Simulation summary

amorphous InGaZnO4 quenched at 3 K/ps, Zn atom (neighbours O at 1.93, 1.97, 2.07 and 2.13 Å; nearest metal Ga at 2.91 Å), pristine, quenched model 1 by HSE06 ΔSCF on r2SCAN geometries (remark: not checked against measurements; a learned potential made the glass) → Zn 2p core-level shift (CLS) from the mean Zn binding energy in the pristine film 0.35 eV